Calculated properties

ThCr2Si2-type Rh2SrAs2, (100)-oriented surface, 8.1 Å thick film by HSE06 -> density of states within about 0.2 eV of the Fermi level 0.212 states/eV per atom
tetragonal LaMg4Ca3 (P4/mmm), (110)-oriented surface, 11.1 Å thick film by PBEsol -> density of states within about 0.2 eV of the Fermi level 1.132 states/eV per atom
tetragonal SnZr2 (P4/nmm), (100)-oriented surface, 10.2 Å thick film by HSE06 -> density of states within about 0.2 eV of the Fermi level 0.912 states/eV per atom
AlZn2Au2, (010) thin film, thickness ≈ 14 Å, indices referred to the ordered cell, Ni substituted for the outermost Au by PBEsol (remark: doubtful: the cells may differ in a second way, such as a distortion that only some of them made, so their differences needn't come from the stated change) -> density of states within about 0.2 eV of the Fermi level 0.349 states/eV per atom
hexagonal ZnPtSr (P-6m2) by r2SCAN-L -> density of states within about 0.2 eV of the Fermi level 0.360 states/eV per atom, mean Fermi velocity 7.129 10⁵ m/s
orthorhombic NbTaGe (Pnma), (001)-oriented surface, 12.7 Å thick film by r2SCAN+SOC -> density of states within about 0.2 eV of the Fermi level 0.532 states/eV per atom
GaAl2C (P63/mmc), (10-10) surface, 10.6 Å film by GAM -> density of states within about 0.2 eV of the Fermi level 0.237 states/eV per atom
FeGe2, (100) thin film, ~9 Å thick, outermost Ge replaced by Sn by r²SCAN -> density of states within about 0.2 eV of the Fermi level 0.549 states/eV per atom, spin polarisation near the Fermi level -28.00 %, largest spin moment on one atom 2.388 μB
Ir8V, (110) thin film, ~11 Å thick ({100} of the parent cubic lattice), outermost Ir replaced by Rh by SOGGA -> density of states within about 0.2 eV of the Fermi level 1.164 states/eV per atom
Ni3GeSi (P-6m2) by r2SCAN+rVV10 -> density of states within about 0.2 eV of the Fermi level 0.423 states/eV per atom
monoclinic NiPd3Se8 (C2/m), isolated sheet, 2-layer-thick film by r²SCAN -> density of states within about 0.2 eV of the Fermi level 0.410 states/eV per atom
η-Ti3N2, (11-20)-oriented surface, 7.5 Å thick film by r²SCAN -> density of states within about 0.2 eV of the Fermi level 0.608 states/eV per atom
orthorhombic MoTaHf2Si2 (Pmc21), (010)-oriented surface, 16.5 Å thick film by HSE06 -> density of states within about 0.2 eV of the Fermi level 0.316 states/eV per atom
tetragonal Co2BaB2 (I4/mmm), (100)-oriented surface, 12.6 Å thick film by HSE12 -> density of states within about 0.2 eV of the Fermi level 0.222 states/eV per atom
tetragonal Bi2RhCa (P4/nmm), (101)-oriented surface, 8.2 Å thick film by r²SCAN -> density of states within about 0.2 eV of the Fermi level 0.307 states/eV per atom
monoclinic AlNi2P (P21/c), (010)-oriented surface, 10.9 Å thick film by r²SCAN -> density of states within about 0.2 eV of the Fermi level 0.404 states/eV per atom